When Co substituting for Ag in φ-AgIn2 (space group I4/mcm) (1 in 8) is calculated with PBEsol (remark: doubtful: the k-mesh, or the interpolation on it, may be too coarse), the D(E) averaged from about 0.4 eV below to about 0.4 eV above EF is 0.423 states/eV per atom.

We ran OFR2 on a Pb_Al center (site 7 of 7) in Al11Ti5 (space group No. 99) (1 of 22 replaced) and found that its D(E) averaged from about 0.4 eV below to about 0.4 eV above EF is 0.465 states/eV per atom.

When a Sr_Ba center in Ga6Mg2Ba (space group No. 71) (1 of 4 replaced) is calculated with r²SCAN+D3(BJ)-ATM, the D(E) averaged from about 0.4 eV below to about 0.4 eV above EF is 0.293 states/eV per atom.

When a P_N center in IrSrBN (space group No. 129) (1 of 8 replaced) is calculated with PBEsol, the substitution energy E_sub is 1.91 eV.

We ran HISS on SrRhGa (space group P4/nmm) and found that its D(E) averaged from about 0.2 eV below to about 0.2 eV above EF is 0.149 states/eV per atom.

We ran HSE06 on a (100) slab of Y3GeTe2 (space group No. 71) (8.4 Å slab) and found that its workfunction is 3.29 eV.

When BiInNi3 (space group No. 187) is calculated with PBEsol, the formation energy is 0.04 eV per atom.

We ran r2SCAN on a Cl_Ge center in B20 RuGe (space group No. 198) (1 of 16 replaced) (remark: doubtful) and found that its net spin magnetisation per cell is 1 μB and its maximum spin magnetic moment on a single atom is 0.231 μB.

We ran PBEsol on NiCuLaGe2 (space group No. 129) and found that its bulk modulus B0 is 117 GPa.

When Ga2InPtLa (space group No. 129) is calculated with r²SCAN+D3(BJ), the atomic volume is 21.2 Å³ per atom.

We ran PBEsol on a (010) slab of ordered GaP0.75Sb0.25 (space group No. 8) (4.0 Å slab) and found that its CBM depth below vacuum is 3.76 eV.

When a (10-11) slab of Ni3Pd2 (space group No. 166) (4.5 Å slab) is calculated with vdW-DF2 (remark: doubtful: it includes the strain energy of another functional's geometry), the surface energy is 1.23 J/m2.

We ran GAM on the (11-20) surface of RhTeS2 (space group R-3m) (8.8 Å film) (remark: doubtful: it includes the strain energy of another functional's geometry) and found that its surface energy is 0.38 J/m2.

When a (110) slab of ZnNi2V (space group No. 123) (5.4 Å slab) is calculated with HISS, the workfunction is 4.34 eV.

We ran SCAN+rVV10 on ZnMg3Cd2O6 (space group No. 8) (remark: doubtful: it includes the strain energy of another functional's geometry) and found that its ΔE_mix vs. P21 CdZn2O3 and P21 CdMg2O3 is -2.258 meV atom⁻¹.

When a slab model of the (100) surface of Ti2HfO (~9 Å thick, indexed on the ordered crystal's axes, outermost Ti replaced by Mo) is calculated with mBEEF, the calculated band gap Eg is 0.00 eV.

When Ga substituting for W in scheelite-type BaWO4 (space group I41/a) (1 in 8) is calculated with HSE06, the a-axis length is 5.663 Å, the lattice constant c is 12.78 Å, the average distance from the dopant site to its 4 nearest neighbors is 1.839 Å and the change in cell volume per atom is 0.596 %.

We ran PET-MAD-S 1.6 (machine-learned potential) on LuLiS2 (space group No. 166) and found that its atomic volume is 19.3 Å³ per atom.

We ran HSE06 on Li substituting for V in scheelite-type YVO4 (space group I41/a) (1 in 8) and found that its a-axis length is 5.043 Å, its lattice constant c is 11.23 Å, its average distance from the dopant site to its 4 nearest neighbors is 1.923 Å and its change in cell volume per atom is 1.345 %.

When a Ca_Ag center in Cu2AgPS4 (space group No. 31) (1 of 4 replaced) is calculated with PBEsol, the substitution energy E_sub is -2.20 eV.

When Co4YBaP4 (space group No. 123) is calculated with SOGGA11 (remark: doubtful: the cells may be in different spin or electronic states, so their differences needn't come from the stated change), the D(E) averaged from about 0.4 eV below to about 0.4 eV above EF is 0.800 states/eV per atom.

We ran WC on a (10-10) slab of CoTi5 (space group No. 194) (14.1 Å slab) and found that its workfunction is 3.12 eV.

When a (100) slab of Sn3YLa4 (space group No. 140) (12.4 Å slab) is calculated with r²SCAN+SOC, the workfunction is 3.14 eV.

When a neutral F_i center in AlFeNaH6 (space group No. 149) (periodic cell with 72 atoms) is calculated with mTASK (remark: doubtful: the cell's symmetry or starting geometry may have kept it from a lower structure), the maximum spin magnetic moment on a single atom is 0.191 μB.

We ran PET-OMat-S (machine-learned potential) on a neutral Al_i center in AlGa2N3 (space group No. 157) (36-atom host supercell, chemical potentials taken from the elemental phases) and found that its defect formation enthalpy ΔHf is 6.93 eV.

We ran SCAN on SnCd2Pb2Se5 (space group No. 166) (remark: doubtful: it includes the strain energy of another functional's geometry) and found that its formation energy is -0.52 eV per atom.

We ran MS1 on ordered Hg0.8Zn0.2Se0.4Te0.6 (space group No. 160) (remark: doubtful: it includes the strain energy of another functional's geometry) and found that its formation energy is -0.26 eV per atom.

When an O_N center (site 3 of 6) in Al2ScB3N6 (space group No. 8) (8.33% O substitution) is calculated with r2SCAN, the calculated largest energy gap near the Fermi level is 1.370 eV and the calculated energy gap between occupied and unoccupied states is 0.610 eV.

When a (11-20) slab of IrCr (space group No. 187) (4.0 Å slab) is calculated with PBEsol, the workfunction is 4.89 eV.

When a Cu_Mg center in Ga2MgSe2Te2 (space group No. 1) (1 of 5 replaced) is calculated with r²SCAN+rVV10 (remark: doubtful: it includes the strain energy of another functional's geometry), the substitution energy E_sub is 2.57 eV.

We ran HSE06 on a Sc_Ta center in TaO2 (space group No. 88) (1 of 8 replaced) (remark: doubtful: it includes the strain energy of another functional's geometry) and found that its substitution energy E_sub is -2.67 eV.

We ran BLYP on a neutral V_Ga center in ordered Ba0.5Sr0.5Ga2O4 (space group No. 162) (periodic cell with 42 atoms) and found that its net spin magnetisation per cell is 3 μB and its maximum spin magnetic moment on a single atom is 0.609 μB.